Computed values

[r²SCAN+rVV10] 3-atom Ir cluster on TiN(111) capped by 1 ML O occupying the N sites of the following layer (remark: an idealized termination; this method missed its lab check; reactions weren't searched for, so a lower one may exist): energy of the configuration with broken surface bonds relative to the lowest-energy intact one = -0.55 eV
[r²SCAN+rVV10] a 3-atom Ru cluster on α-cristobalite SiO2(101) with 4.9 F per nm² (remark: this method missed its lab check; reactions weren't searched for, so a lower one may exist): energy of the configuration with broken surface bonds relative to the lowest-energy intact one = -0.48 eV